HSE06@PBE gives the (11-20) surface of Ba2OS (P3m1) (4.6 Å film) an ionization energy of 4.5 eV. r2SCAN predicts that a (11-20)-oriented surface of ordered Hg0.5Zn0.5Se0.5Te0.5 (R3m) (6.6 Å film) has an ionization energy of 5.6 eV. LDA predicts that a (010)-oriented surface of ordered In0.25Al0.75As (Cm) (4.1 Å film) has an ionization energy of 5.6 eV. optB88-vdW predicts that the (11-20) surface of PbMgSSe (R3m) (6.0 Å film) has an ionization energy of 4.7 eV.